compound & case & functional & remark & log10 of the uptake rate on Ru(0001) over that on AlN (150 °C) & log10 of the uptake rate on Ru(0001) over that on AlN (250 °C) & log10 of the uptake rate on Ru(0001) over that on AlN (350 °C) \\
\hline
bare Ru(0001) versus AlN(0001), with NH2 on three in four of the top Al atoms and NH3 on the rest & initial uptake of bis(ethylcyclopentadienyl)ruthenium after the inhibitor (dimethylamino)trimethylsilane (100 Pa; a layer with a one-molecule gap in each cell wherever it stays), precursor at 10 Pa & transition-state theory on optB88-vdW//r²SCAN+rVV10 (no better than guessing on published processes) & r2SCAN+rVV10 missed its lab check on sticking probabilities; first steps on ideal surfaces, not a film's selectivity; this approach missed its lab check on selectivity; uptake on AlN may be too low; uptake on Ru(0001) may be too high & 32.4 & 27.1 & 23.4 \\